AlCu2Ta (P4mm)
functional: rSCAN
mean atomic volume: 13.9 Å³ per atom

NbW5 (P-1)
functional: rVV10
D(E) averaged from about 0.4 eV below to about 0.4 eV above EF: 0.409 states/eV per atom

Li3Bi (lithium bismuthide) (P6_3/mmc)
functional: B1WC
theoretical band gap: 1.03 eV
measured: Li3Bi (Fm-3m): band gap = 0.7 eV (thermal gap)

AlAuTe2 (I-42d)
functional: DFT (PBEsol)
mean atomic volume: 29.5 Å³ per atom

AsNi4PSi2Y2 (Amm2)
functional: DFT (r2SCAN)
average distance from As to its 5 nearest neighbors: 2.391 Å

CdTe2Zn (Pmc2_1), applied [100]–[001] shear of +3%
functional: DFT (r2SCAN)
static k value: 10.4

Hg4Se3Te (Pmm2)
functional: Stillinger-Weber (force field)
min. optical phonon freq. at Γ (imag. as negative): 41.89 cm-1

Mg2GeO4 (magnesium orthogermanate) (I-42d)
functional: DFT (r2SCAN)
crystal density: 3.635 g/cm^3
average nearest-neighbor distance ⟨dNN⟩: 1.818 Å
a-axis lattice constant: 7.095 Å
c-axis length: 6.724 Å
average distance from Ge to its 4 nearest neighbors: 1.759 Å
measured: Mg2GeO4 (olivine, Pnma): density = 4.029 g/cm³ (single crystal, 298 K)